DFT results

formula  system  functional  remark  core-level C 1s binding-energy shift (relative to C bonded to O and Co in gaseous CoCp(CO)2) [eV]  initial-state part of the C 1s shift (relative to C bonded to O and Co in gaseous CoCp(CO)2) [eV]  final-state (screening) part of the C 1s shift (relative to C bonded to O and Co in gaseous CoCp(CO)2) [eV]
α-cristobalite SiO2(101) with 4.9 single silanols per nm²  C atom (in a molecule with no bond to the surface; bonded to O and Co; one of 2 alike) of intact adsorbed CoCp(CO)2, coverage 0.61 per nm²  r²SCAN ΔSCF on r²SCAN+rVV10 geometries  not checked against measurements  0.37  0.99  -0.62